rev-vdW-DF2 run on SnC₂N₂Te₂ (space group P1̄) finished: formation enthalpy = 0.38 eV/atom
r²SCAN+SOC run on ScMnRh₂ intermetallic (space group P4/mmm) finished: electronic density of states near the Fermi level (within about 0.2 eV) = 0.394 states/eV per atom, largest local magnetic moment (spin contribution) = 3.914 μ_B, maximum absolute local orbital moment = 0.018 μ_B